- intermetallic Mg2AgAu5 (Pbam): r2SCAN meta-GGA total DOS at the Fermi energy calculated with SOC 0.28 per eV per atom